DFT results

Compound; Symmetry; Theory; Computed band gap [eV]
Pd5Ge7; I4mm, #107; SG4; 0.00